DFT results

We ran r2SCAN on an O atom (neighbours In at 2.19 Å (which has 5 O), In at 2.21 Å (5 O), In at 2.23 Å (5 O), In at 2.32 Å (6 O); 2.64 Å from the defect) at an O vacancy (charge +1; the missing O was bonded to 2 In and 1 Zn; nearest metals Zn at 1.9 Å, In at 2.0 Å, In at 2.0 Å, Ga at 3.3 Å and Zn at 3.6 Å) in amorphous InGaZnO4 (cooled at 3 K/ps) (remark: not checked against measurements; a learned potential made the glass; this form is never the stable one in HSE06) and found that its oxygen-17 isotropic hyperfine coupling (HFC) is -107 MHz, its oxygen-17 principal hyperfine parameter A of smallest magnitude is -93.0 MHz, its principal ¹⁷O HFCC (middle in magnitude) is -94.0 MHz and its largest-magnitude ¹⁷O A-tensor principal component is -134 MHz.